4H-carborundum, P-Si pair (P_C–Si_C), 4H, +1 charge state, two C sites coordinated by 4 Si (1.88–1.90 Å) and by 4 Si (1.89 Å) respectively by r2SCAN meta-GGA (remark: such values missed their lab check; the frozen core may make Si's shifts 10 to 20% too large) → initial-state Si 2p binding-energy shift from the perfect crystal (one atom 1.5 Å from the defect's centre) -0.12 eV, initial-state Si 2p binding-energy shift from the perfect crystal (one atom 1.6 Å from the defect's centre) -2.34 eV, initial-state Si 2p binding-energy shift from the perfect crystal (mean over 2 atoms 2.6 Å from the defect's centre) 0.47 eV, initial-state Si 2p binding-energy shift from the perfect crystal (mean over 2 atoms 2.7 Å from the defect's centre) -0.17 eV, initial-state Si 2p binding-energy shift from the perfect crystal (mean over 3 atoms 3.3 Å from the defect's centre) 0.48 eV, initial-state Si 2p binding-energy shift from the perfect crystal (one atom 3.5 Å from the defect's centre, the lower in value of 2 sorts there) -0.26 eV
MoCl4 adsorbate on tetragonal MoSi2(112) (Si termination) precovered with CH3 at 6.5 nm⁻², A = 1.24 nm² by r²SCAN+rVV10//rev-vdW-DF2 (remark: the same calculation in rev-vdW-DF2 missed its lab check on clean surfaces; the surface itself rearranges; the layer rearranges into a higher form than its reference, and a lower one may exist; the layer has a lower arrangement that the search missed; may include a further rebuilding of the surface) → adsorption energy (negative if bound) -0.68 eV